Crystal & Space group & System & Functional & Remark & Result \\
\hline
amorphous Si$_3$N$_4$ bearing 4.3 NH$_2$ groups and 4.3 NH groups per square nanometer & - & C atom (in a molecule with no bond to the surface; bonded to 3 H and C) of intact adsorbed acetic acid, coverage = 0.86/nm2 & r2SCAN on r2SCAN+rVV10 geometries & one small patch, and a learned potential made the glass; the surface is metastable, as it has a lower form & ground-state q$_{Bader}$(C) -0.02 e; Bader charge of C with the core hole (hole charge included) -1.12 e; screening electrons gained by the adsorbate with the core hole (Bader count, which overstates charge transfer) 0.11 \\
gallium nitride & - & F substitutional on N neighboring an As substitutional on N (FN–AsN), μ$_{tot}$(q = +2) = 0 μB, μ$_{tot}$(q = +1) = 1 μB, q = +2 in a metastable atomic configuration & DD-r2SCAN & one charge is never the lowest (negative U) & mass-weighted structural difference ΔQ = (Σ m$_i$ ΔR_i²)^½ between charge states +2 and +1 4.45 amu^½ Å; maximum displacement of any atom between the q = +2 and q = +1 geometries 0.62 angstrom \\
tetragonal copper dialuminide & #140 & randomly placed Hf atoms on Al sites, 4% of Al sites, equivalent to 2.9 per 100 total lattice sites & DFT (PBEsol) & many defects may have changed form on relaxing & typical nearest-neighbour Hf–Hf separation 5.19 angstrom; typical interatomic distance from hafnium to the closest copper atom 2.71 angstrom; typical interatomic distance from hafnium to the closest aluminum atom 2.79 angstrom; typical nearest-neighbour Cu–Cu separation 2.42 angstrom; typical interatomic distance from copper to the closest aluminum atom 2.51 angstrom; typical nearest-neighbour Al–Al separation 2.70 angstrom \\
monoclinic HfO2 & P21/c & Mg on Hf's site next to Zr on Hf's site, charge -2, atom: O with 1 Zr at 1.99 Å, 1 Hf at 2.07 Å and 1 Mg at 2.07 Å, 2.0 Å from the defect & r2SCAN ΔSCF & such values missed their lab check & O 1s BE shift referenced to the same crystallographic site in the pristine host -0.93 eV; ΔE$_B$(O 1s) relative to the perfect-crystal O site average -1.18 eV; initial-state O 1s binding-energy shift with respect to the corresponding site in the pristine crystal -0.89 eV; ΔE$_B$(O 1s) due to final-state effects (vs. the same site in the pristine host) -0.04 eV \\
O-vacancy defect in a-In-Ga-Zn-O of metal composition In:Ga:Zn = 2:1:2 (atomic) & - & simulation cell of 161 atoms, sample ID 1 & HSE06 hybrid DFT & a learned potential made the glass; not checked against measurements; corrected for the glass's own relaxation & long-range diffusion barrier relative to the most stable site, q = +2 1.60 eV \\
rutile (titanium dioxide) & - & Co substitutional on Ti (CoTi), charge -2, spin 3/2, about D2h symmetry, nucleus: Co with 6 O at 2.05 to 2.08 Å, part of the defect and with the most spin & r2SCAN on HSE06 geometries & transition-metal guests' couplings missed their lab check; the orbital term is left out, and may be large; in a test radical the isotropic part was over 25% off the all-electron value & ⁵⁹Co isotropic hyperfine parameter a -148 MHz; axial part (A$_∥$ − A$_{iso}$)/2 of the ⁵⁹Co hyperfine coupling -21.2 MHz \\
the gas-phase ligand exchange WH3Cl3 + SiH4 → WH4Cl2 + SiH3Cl & - & - & ωB97M-V//ωB97X-D3(BJ) & not checked against measurements & Δ$_r$H(298 K) 16.4 kJ/mol; Gibbs free energy of the products relative to the reactants at 100 °C and 1 bar 6.6 kJ/mol; Gibbs free energy of the products relative to the reactants at 200 °C and 1 bar 3.9 kJ/mol; Gibbs free energy of the products relative to the reactants at 300 °C and 1 bar 1.1 kJ/mol; Gibbs free energy of the products relative to the reactants at 400 °C and 1 bar -1.7 kJ/mol \\
aluminum nitride & - & Hf substitutional on Al neighboring a Ga substitutional on Al (HfAl–GaAl), charge +1, atom: N with 2 Al at 1.90 Å, 1 Ga at 1.97 Å and 1 Hf at 2.04 Å, 2.0 Å from the defect & r2SCAN meta-GGA & - & N Bader charge q (ground state) -2.02 e; defect-induced change in the Bader charge on nitrogen 0.39 e \\
Si/Ti-terminated Ti$_5$Si$_3$(0001) with adsorbed Si$_2$H$_6$ & - & - & detailed balance with unit sticking on r2SCAN+rVV10//rev-vdW-DF2 & the same calculation in rev-vdW-DF2 missed its lab check on binding energies; run without spin, with rev-vdW-DF2's change with spin added; the program warned about an electronic state & log10 of the thermal desorption rate constant k$_{des}$ in s⁻¹ at 200 °C -11.4; log10 of the thermal desorption rate constant k$_{des}$ in s⁻¹ at 300 °C -6.5; log10 of the thermal desorption rate constant k$_{des}$ in s⁻¹ at 400 °C -3.1 \\
α-cristobalite SiO2(101) with 4.9 single silanols per nm² & - & band of the symmetric C-H stretch of CH2 bonded to C and O (one mode per cell) at the reacting site after the step O-H* + SiMe3(OEt) → O-SiMe2(OEt)* + CH4, 1.6 nm² cell & r2SCAN+rVV10 & the product may have lower forms & avg. bond length (stretching bonds) 1.097 angstrom; Cartesian harmonic force constant k coupling the two atoms along their bond 28.7 eV/Å² \\
gallium arsenide & - & H in an interstitial position neighboring an O substitutional on As (H$_{i}$–O$_{As}$), μ$_{tot}$(q = +1) = 1 μB, μ$_{tot}$(q = 0) = 0 μB, q = 0 in a metastable atomic configuration & DD-r2SCAN & one charge is never the lowest (negative U); it has rearranged away from the named sites; one vibration describes it poorly; such values missed their lab check & ħω_eff, charge state q = +1, along the +1/0 configuration coordinate 13 meV; S$_{HR}$ in charge state 0, from the geometry of charge state +1 42; ħω_eff, charge state q = 0, along the +1/0 configuration coordinate 13 meV; emission FWHM at 0 K for electron capture in charge state +1 0.10 eV \\
MFM capacitor at 0 V (ferroelectric: Pca21 Hf$_{0.5}$Zr$_{0.5}$O$_2$ (001), both electrodes: W (001)) & - & film: 8 cation layers, ordered alloy, single domain, electrodes: BCC W strained to film, interfaces: abrupt, polarization reference: cubic fluorite & LDA on r2SCAN+rVV10 geometries & the same calculation in r2SCAN+rVV10 missed its lab check; the electrode is strained by up to 5.2%; includes any change in the interface's bonding & switching-induced shift of the electron injection barrier (P away from minus toward the electrode) -0.29 eV \\
non-crystalline In-Ga oxide of metal composition In:Ga = 2:1 & - & In atom (bonded to 6 O; 3.39 Å from the defect) at an O vacancy (charge +2; the missing O was bonded to 3 In; nearest metals In at 2.2 Å, In at 2.3 Å, In at 2.5 Å, In at 3.4 Å and In at 3.4 Å) & LAK on r2SCAN geometries & such values missed their lab check, which had only other elements; a learned potential made the glass & ¹¹⁵In C_Q 195 MHz \\
h-boron nitride & #194 & B-on-N antisite defect (BN), at the measured lattice, charge -1, spin 1/2, about C3v symmetry, nucleus: B with 3 N at 1.45 Å, 2.87 Å from the atom with the most spin & DD-PBE0 on HSE06 geometries & - & a$_{iso}$(¹¹B) -1.65 MHz; axial part b of the boron-11 hyperfine tensor (where A∥ = a + 2b) 0.82 MHz; e²qQ/h for ¹¹B 3.76 MHz; Voronoi spin population of the atom 0.020 electrons \\
amorphous oxide with a metal composition of In:Ga:Zn = 1:3:2 & - & O atom (neighbours Ga at 1.88 Å (which has 5 O), Zn at 1.99 Å (4 O), Ga at 2.09 Å (4 O), In at 2.24 Å (6 O); 3.84 Å from the defect) at interstitial H (charge -1; as H on metal; nearest metals Ga at 1.8 Å, In at 1.9 Å, Ga at 3.1 Å, Ga at 3.3 Å and Ga at 3.3 Å) & r2SCAN meta-GGA & not checked against measurements; a learned potential made the glass; usually not the lowest form at this charge; includes a lasting rearrangement of the glass; without the cell's charged background, about 0.2 eV higher per unit of positive charge; with the core hole its sign may differ & initial-state oxygen 1s core-electron binding energy minus its mean value in the film without defects 0.10 eV; defect-induced initial-state shift in the O 1s binding energy of the same atom -0.58 eV \\
elementary step SiHCl$_3$* → SiHCl$_2$* + Cl* on CoSi(100) (Co/Si termination) precovered with 8.5 Cl nm⁻² & - & cell cross-section 1.17 nm^2 & r2SCAN+rVV10//rev-vdW-DF2 & the same calculation in rev-vdW-DF2 missed its lab check on clean surfaces' barriers; the surface itself rearranges; the saddle has no imaginary mode on a rigid slab; the layer rearranges into a higher form than its reference, and a lower one may exist; the slab's lower magnetic state isn't used & forward activation barrier from the adsorbed reactant 2.65 eV \\
Zr at the Mo(110)/Si-terminated 3C-SiC(111) coincidence interface & - & solute coverage 1 atom per 0.84 nm², 6:5 coincidence cell, 19.5° rotation, SiC strained 2.3% and 0.2% & DFT (PBEsol) & the same calculation in r2SCAN missed its lab check; an idealized interface, with no sites tried inside the SiC & effect of solute on work of separation, per solute atom, Rice-Wang (positive = cohesion-enhancing, negative = embrittling), Mo-side fracture surface carrying the solute -0.24 eV \\
model 3 of the SiO$_2$/Si(001) interface & - & Si atom (bonded to 4 Si at 2.39 to 2.56 Å; 1.9 Å from the defect's centre; 3.5 Å into the Si from the interface) at a Si vacancy with added H (charge +1; 3.1 Å into the Si from the interface) in a stack & HSE06 hybrid DFT & one small model of the interface; atoms move off their sites & ground-state Si partial charge from intrinsic atomic orbitals -0.03 e \\
magnesium aluminate spinel & - & Pt substitutional on Mg (PtMg) & HSE06 hybrid DFT & spin-orbit coupling matters here, and is left out; less sure for a partly filled d or f shell; the host's gap may be too narrow & trap level E$_t$ − E$_v$ (2+/3+) 0.66 eV; trap depth E$_c$ − E$_t$ (2+/3+) 6.52 eV; trap level E$_t$ − E$_v$ (+/2+) 0.94 eV; trap depth E$_c$ − E$_t$ (+/2+) 6.25 eV; trap level E$_t$ − E$_v$ (0/+) 2.90 eV; trap depth E$_c$ − E$_t$ (0/+) 4.28 eV \\
clean Ir(111) & - & surface Ir atom (bonded to 9 Ir, and to C of the adsorbate; 0.2 Å above the adsorbate-free surface's top heavy atom) beside reacted Co(CO)3(NO) (split into C2CoNO3 (on Ir) and CO (on Ir)), coverage = 0.98/nm2 & r2SCAN+rVV10 & other products may be lower & minimum bond distance r$_{min}$(Ir–Ir) 2.70 angstrom; upper end of the Ir–Ir bond-length range 2.84 angstrom; surface–adsorbate Ir–C bond length 1.84 angstrom \\
the reaction Al(CH3)3* → Al(CH3)2* + CH3* on Al/Co-terminated CoAl(110) precovered with 3.3 CH2CHCH2 per nm² & - & 0.91 nm² cell & RPBE//rev-vdW-DF2 & only an estimate, as no saddle converged; DFT didn't follow the whole path; the clean surface's value is doubtful & change in transition-state energy from the clean surface, with both energies relative to the gas 1.38 eV \\
tetragonal molybdenum disilicide & #139 & B$_{i}$ migration, B adjacent to 4 Si and 2 Mo at the highest saddle of the three-dimensional diffusion path, with host Si shifted out of lattice positions & r2SCAN meta-GGA & - & lower vibrational energy ħω of B perpendicular to the migration path (host atoms fixed) 53 meV; ħω of B (stiffer of two modes perpendicular to the path, fixed host) 84 meV \\
clean Co(0001) & - & F atom (in F5W; bonded to W, and to Co of the surface; F-W 2.01 Å, F-surface Co 2.09 Å; one of 2 alike) of the adsorbed product of the step WF6 → WF5* + F*, coverage = 1.19/nm2 & RPBE ΔSCF on r2SCAN+rVV10 geometries & not checked against measurements; the product may have lower forms & F 1s binding energy shift relative to F bonded to W in gas-phase WF$_6$ (work function of the adsorbate-free surface added) -4.51 eV \\
solid Os(C14H20Si2) (C14H20Si2 has SMILES C[Si](C)(c1ccc[cH-]1)[Si](C)(C)[c-]1cccc1) & - & P21/c molecular crystal with 4 formula units in the primitive unit cell & PBE0-D4//rev-vdW-DF2 & the same calculation in rev-vdW-DF2 missed its lab check on differences between like compounds & electronic sublimation energy (no vibrational corrections) 108.3 kJ/mol; enthalpy of sublimation at 298 K, estimated as the static sublimation energy minus 2RT 103.3 kJ/mol; D4 dispersion correction to the static sublimation energy 118.6 kJ/mol \\
monoclinic zirconium dioxide & - & O vacancy defect neighboring a Ti substitutional on Zr (VO–TiZr), charge 0, spin 1, on the O site with 3 Zr at a mean 2.09 Å, about C1 symmetry, nucleus: Zr with 6 O at 2.04 to 2.16 Å, 4.14 Å from the atom with the most spin & r2SCAN on HSE06 geometries & - & Voronoi spin population of the atom 0.145 electrons \\
gas-phase H$_2$O activation by CoCl$_2$ through oxidative addition to yield CoH(OH)Cl$_2$ & - & - & r2SCAN-D4//ωB97X-D3(BJ) & the same calculation in ωB97M-V missed its lab check on activation energies & enthalpy barrier at 298 K with respect to the free reactants on the doublet potential energy surface 169.3 kJ/mol \\
alpha-beryllium oxide & - & O vacancy defect neighboring a Li substitutional on Be (VO–LiBe), most stable geometry for each charge state & DD-r2SCAN & not checked against measurements & V$_{rel}$ (q = -1, E$_F$ = VBM) 2.4 Å³; trace of the relaxation volume tensor for q = -1, E$_F$ at the CBM -5.7 Å³; dΔE_f/dε for (001) in-plane biaxial strain (positive in tension), q = -1, ε$_F$ = 0 at the VBM -132 meV/%; strain derivative of the defect formation energy for uniaxial stress along [100] (tensile strain positive), charge state -1, E$_F$ at the VBM, minimum over defect orientations -54 meV/%; max. dE_f/dε over orientations (uniaxial stress ∥ [100], tensile ε > 0, q = -1, E$_F$ = E$_{VBM}$) -41 meV/% \\
gaseous VH(NHMe)3⁻ & - & triplet, anion of: hydridotris(methylamido)vanadium & B2GP-PLYP-D3(BJ)//ωB97X-D3(BJ) & the singlet is spin-contaminated, so the true gap is probably about twice this & E$_{el}$(S = 0) − E$_{el}$(S = 1) 0.55 eV \\
threefold-coordinated Ge atom with three O neighbors and a dangling bond in the vicinity of the nitrided-GeO$_2$/Ge(001) interface & - & 5.1 Å into the amorphous GeO2 from interface 1, total charge 0, reaction: Ge• + H2O → Ge-OH + H & HISS & one path at one site in one model; the released atom ends up bonded, not free; an end point may not be fully relaxed; more than one step, with one saddle converged; the path dips below its end; not checked against measurements & barrier height for the reverse reaction 1.74 eV \\
substitutional Hf at the Co site 1.9 Å below the Co/Si-terminated CoSi$_2$(110) surface & - & hafnium relaxes away from the ideal site & BEEF-vdW on rescaled rev-vdW-DF2 geometries & the same calculation in rev-vdW-DF2 missed its lab check on pure metals; a host atom moved far off its site; metastable, as the impurity lies lower away from the site & substitution energy of Hf for Co relative to solid Hf and ferromagnetic bulk Co 1.16 eV; solute segregation energy (zero at the corresponding site 3.8 Å deep, negative where this site is more stable) -1.01 eV \\
GeSe$_2$ (amorphous) & - & reaction Ge-Se + HCl → Ge-Cl + H-Se of one molecule with one Ge-Se bond, one representative site, d(Ge–Se) = 2.35 Å, ∠Ge–Se–Ge = 107°, attacked Ge bound to 4 Se, leaving Se to 2 Ge & PBE0-D3(BJ) on r2SCAN+rVV10 geometries & a learned potential made the glass & calculated band gap E$_g$ at Γ of the pristine host (no molecule present) 2.25 eV; calculated cell bandgap at the Γ point with the molecule adjacent, prior to reaction 2.29 eV; calculated band gap E$_g$ of the simulation cell (Γ point, product) 2.37 eV \\
reaction Hf(N(CH3)2)4* + H* → Hf(N(CH3)2)3* + HN(CH3)2* on Si-terminated HfSi(210) (axes b < c < a) & - & - & harmonic transition-state theory on RPBE//rev-vdW-DF2 & the saddle is only one stage's, and another may be higher; DFT didn't follow the whole path & common logarithm of the rate constant of the forward reaction in s⁻¹ per site, at 200 °C and unit coverages 2.8; common logarithm of the rate constant of the forward reaction in s⁻¹ per site, at 300 °C and unit coverages 4.6; common logarithm of the rate constant of the forward reaction in s⁻¹ per site, at 400 °C and unit coverages 5.9; 300 °C reverse rate constant per site at unit coverages, log10(k/s⁻¹) -9.1 \\